DFT results

- hafnon (hafnium silicate), Mg$_{\mathrm{Hf}}$ defect, chemical potentials referenced to the elemental phases: rev-vdW-DF2 with HSE06 band edges (remark: not checked against measurements) formation energy with Fermi level in mid gap 3.84 eV, most stable charge with Fermi level in mid gap -2 e
- polar orthorhombic ZrO$_2$ (space group 29) with cation-site Ca at 3.12% and compensating O vacancies on 1.56% of the O sublattice, ε$_{xx}$ = ε$_{yy}$ = -2% referred to the polar phase's (001) plane, this phase's own lowest-energy orientation, one SQS realization, Zr$_{31}$CaO$_{63}$: DFT (PBEsol) (remark: not checked against measurements) energy relative to the polar Pca21 film -23.3 meV per formula unit
- monoclinic ZrO$_2$, space group P21/c, with La on 6.25% and Ta on 6.25% of cation sites, ε$_{xx}$ = ε$_{yy}$ = 0% referred to the polar phase's (001) plane, this phase's own lowest-energy orientation, one SQS realization, Zr$_{28}$La$_2$Ta$_2$O$_{64}$: DFT (LDA) (remark: not checked against measurements) computed band gap (counting any defect levels) 3.49 eV
- methylated amorphous SiO$_2$ as a model for SiOCH, with 2.8 Si–CH$_3$ nm⁻² and 1.4 OH nm⁻², reaction O-H* + SiMe3(NEt2) → O-SiMe3* + HNEt2 (SiMe3(NEt2) = (diethylamino)trimethylsilane), 10 Pa gas pressure, 1.45 nm² cell: transition-state theory on r2SCAN+rVV10 (remark: this method missed its lab check on sticking probabilities; one patch of a glass that a learned potential made; the slab may have a lower form) log10 of the net rate per site in s⁻¹, ignoring competing reactions (150 °C) -0.4, log10 of the net rate per site in s⁻¹, ignoring competing reactions (250 °C) -0.9, log10 of the net rate per site in s⁻¹, ignoring competing reactions (350 °C) -1.3, log10 of the net rate per site in s⁻¹, ignoring competing reactions (450 °C) -1.5
- monoclinic ordered Hf$_{0.5}$Zr$_{0.5}$O$_2$ (space group Pc, #7), Si$_{\mathrm{Hf}}$ defect, polar orthorhombic phase, Hf and Zr in alternate (001) planes, charge +1, spin 1/2, about C1 symmetry, nucleus: O with 2 Hf at 2.08 to 2.16 Å, 1 Zr at 2.21 Å and 1 O at 2.31 Å, 2.31 Å from the atom with the most spin: r2SCAN on HSE06 geometries quadrupole coupling eQVzz/h of ¹⁷O -3.26 MHz, net spin on the atom (in its Voronoi cell) 0.281 electrons
- AlN(0001) slab in which three of every four top aluminum atoms carry NH$_2$ and the fourth carries NH$_3$, reaction N-H* + SiMe3(NMe2) → N-SiMe3* + HNMe2 (SiMe3(NMe2) = (dimethylamino)trimethylsilane), 10 Pa gas pressure, 1.00 nm² cell: transition-state theory on optB88-vdW//r2SCAN+rVV10 (remark: not checked against measurements; the polar slab has an unscreened field) Arrhenius activation energy of desorption of the gaseous product (250 °C) 0.46 eV, log10 of the rate constant of desorption of the gaseous product in s⁻¹ (250 °C) 11.3
- hexagonal silicon carbide (space group P6$_3$mc, #186), C recoil, primary knock-on atom with 4 bonds to Si on one of the crystallographically distinct 4H sites, supercell of 192 atoms at 0 K, launched towards one bonding partner roughly 3° off their axis, 3° from the direction to a bonded atom and 68° from the c axis, along a line missing the silicon atom 1.9 Å ahead by 0.1 Å: r2SCAN molecular dynamics farthest excursion of the struck atom (after a recoil of 35.7 eV) 1.75 Å, farthest excursion of the struck atom (after a recoil of 39.1 eV) 1.83 Å, farthest excursion of the struck atom (after a recoil of 42.8 eV) 1.93 Å
- SiClI on the Si-terminated IrSi(011) surface (axes b < a < c): rev-vdW-DF2 shortest bond from adsorbate Si to surface Ir 2.32 Å, shortest bond from adsorbate I to surface Si 2.77 Å, Cl-Si bond length within the adsorbate 2.08 Å, Si-I bond length within the adsorbate 2.66 Å
- gaseous WO(NMe2)⁻, triplet, anion of: (dimethylamido)oxotungsten: r2SCAN-D4//ωB97X-D3(BJ) (remark: the singlet is spin-contaminated, so the true gap is probably about twice this; a ground state's spin is unsure) electronic energy of the singlet relative to the triplet -0.02 eV
- gas-phase dissociation AlMe2(OMe) → AlMe(OMe) + CH3: r2SCAN-D4//ωB97X-D3(BJ) (remark: not checked against measurements) bond dissociation energy at 0 K 3.23 eV
- magnesium oxide, Pd$_{\mathrm{Mg}}$ defect: hybrid DFT (HSE06) (remark: less sure for a partly filled d or f shell; the host's gap may be too narrow) transition level above valence band (-1/-2) 5.87 eV, transition level below conduction band (-1/-2) 0.67 eV
- aqueous reaction with reactants NH$_2$OH and Si(OH)(NHSiH$_3$)$_3$ and products Si(OH)(ONH$_2$)(NHSiH$_3$)$_2$ and SiH$_3$(NH$_2$), undissociated solutes at 1 mol L⁻¹ in pure water, no explicit solvent molecules: ωB97M-V/SMD//B3LYP-D4 (remark: checked against only a few measurements) Gibbs energy of reaction at 25 °C -25.4 kJ/mol, electronic energy of reaction -20.9 kJ/mol
- wurtzite Al$_{0.67}$Sc$_{0.33}$N alloyed with Mg at 2.08% of the metal sites and O at 2.08% of the non-metal sites, 0 GPa, Al$_{31}$Sc$_{16}$MgN$_{47}$O quasirandom supercell, single configuration: hybrid DFT (HSE06) longitudinal sound speed along c at open circuit 8.75 km/s
- single N-for-O substitution in a low-density model of amorphous InGaZnO$_4$ at 4.75 g/cm³, on the O site with neighbors Ga (1.84 Å), Ga (2.02 Å), In (2.25 Å) and Zn (2.35 Å) in the pristine host: DFT (r2SCAN) (remark: a learned potential made the glass; not checked against measurements, and a related check on crystals missed; a single hole may be bound too weakly; one site in one model) transition level below conduction band (+1/0) 0.74 eV, transition level below conduction band (0/-1) 0.71 eV, transition level above valence band (+1/0) 0.71 eV, transition level above valence band (0/-1) 0.74 eV
- amorphous Si$_3$N$_4$ with 4.3×10¹⁴ cm⁻² NH$_2$ and 4.3×10¹⁴ cm⁻² NH, reaction FC6H4NH2 → C6H5FN* + H* (by N-H scission, opening one of the surface's Si-N bonds), 1.16 nm² supercell: rev-vdW-DF2//r2SCAN+rVV10 (remark: not checked against measurements; its edge-sharing tetrahedra may be unusually reactive; one patch of a glass that a learned potential made; the slab has a lower form) reaction energy (from the separated reactants to the adsorbed products) -0.64 eV
- dissociation of SiCl$_3$OCH(CH$_2$N(CH$_3$)$_2$)(CH$_3$)* into dmap* and SiCl$_3$* on Ni/Si-terminated NiSi(111), dmap: 1-dimethylamino-2-propoxide: harmonic transition-state theory on r2SCAN+rVV10//rev-vdW-DF2 (remark: the same calculation in rev-vdW-DF2 missed its lab check on barriers; it probably has a faster way to split; only an estimate, as no saddle converged) log10 of the forward rate constant in s⁻¹ (200 °C) -1.6, log10 of the forward rate constant in s⁻¹ (300 °C) 0.8, log10 of the forward rate constant in s⁻¹ (400 °C) 2.5, log10 of the backward rate constant in s⁻¹ (300 °C, per site at unit coverages) -7.1, log10 of the reaction probability per collision from the gas (300 °C) -4.1
- germanium, Ti$_{\mathrm{Ge}}$ defect, N↑ − N↓ equivalent to 0 μB at q = 0 and 1 μB at q = -1: HISS (remark: such values missed their lab check) emission width at 0 K (electron capture at charge 0) 0.06 eV, emission width at 0 K (hole capture at charge -1) 0.06 eV
- surface decomposition of AlH$_2$Cl* to AlH$_2$* + Cl* on the Al termination of RuAl(100): r2SCAN+rVV10//rev-vdW-DF2 (remark: the same calculation in rev-vdW-DF2 missed its lab check) activation barrier from the adsorbed reactant 0.80 eV, energy of the transition state relative to the gas-phase reactant -1.90 eV
- lone rhodium adatom on Rh(111): transition-state theory on r2SCAN+rVV10 with PBEsol's prefactor (remark: this method missed its lab check on barriers; functionals disagree on its spin; the slab's magnetism may be an artefact; only a scale, as the barrier is under 3 kT) rate per path of hopping in the easiest direction (250 °C) 1.1e+11 s⁻¹, rate per path of hopping in the easiest direction (400 °C) 2.1e+11 s⁻¹
- gaseous AsF2Br, name: bromodifluoroarsine: ωB97X-D3(BJ) harmonic wavenumber (mode 1 of 6 in ascending order) 181 cm-1, harmonic wavenumber (mode 2 of 6 in ascending order) 208 cm-1, harmonic wavenumber (mode 3 of 6 in ascending order) 292 cm-1, harmonic wavenumber (mode 4 of 6 in ascending order) 335 cm-1, harmonic wavenumber (mode 5 of 6 in ascending order) 697 cm-1, harmonic wavenumber (mode 6 of 6 in ascending order) 723 cm-1
- reaction Al(acac)(CH3)2* → Al(acac)(CH3)* + CH3* on Mo(321), acac: acetylacetonate: r2SCAN+rVV10//rev-vdW-DF2 (remark: the same calculation in rev-vdW-DF2 missed its lab check; a stray imaginary mode, so a lower structure may lie near; the barrier may be far too high, as the path may not begin at the reactant's lowest pose; no saddle was found on the path) energy of the proposed path's top above the adsorbed reactant 0.66 eV, energy of the proposed path's top relative to the gas-phase reactant -3.46 eV
- Mo3Si (space group Pm-3n), (211) surface, outer planes as cut: Mo2Si2/Mo2/Mo2/Mo2Si2 at depths of 0.0/0.5/1.5/2.0 Å: rev-vdW-DF2 (remark: not checked against measurements) surface energy (at mid-range chemical potentials) 3.12 J/m², surface energy (Si-poor limit) 3.17 J/m², surface energy (Si-rich limit) 3.08 J/m²
- reaction Ir(acac)* → Ir(CH3C(O)CC(CH3)O)* + H* on Ir(111), acac: acetylacetonate: rev-vdW-DF2 (remark: this method puts whole depositions too far uphill) reaction energy (each species adsorbed separately) -0.18 eV
- gaseous MnCl(CO)2, name: dicarbonylchloromanganese: ωB97M-V//ωB97X-D3(BJ) (remark: a ground state's spin is unsure; spin-contaminated) change in the anion's energy on relaxing from the neutral's geometry -0.40 eV